First-principles data

DFT-r2SCAN predicts that hexagonal Ir3Li (P6_3/mmc, no. 194) has a bulk modulus B of 254 GPa.